Calculated properties

formula	space group	system	method	surface energy [J/m²]
MgCdGe2P4	I-4	(121) surface	r²SCAN+rVV10	0.99
(001)-oriented VCoAl surface	#63	no spin	DFT (PBEsol)	2.61
(11-21)-oriented ScBe5 surface	#191	-	r2SCAN meta-GGA	2.37
Zn2NCl	Pna21	(110) surface	r2SCAN meta-GGA	0.71
(210)-oriented LaGe surface	#62	-	r²SCAN+rVV10	0.98
(001)-oriented Mg2BN2Br surface	#15	-	r2SCAN meta-GGA	0.58
(103)-oriented HfTa2C3 surface	#71	-	r²SCAN+rVV10	2.11
(111)-oriented TiWAl6 surface	#123	-	r2SCAN meta-GGA	1.73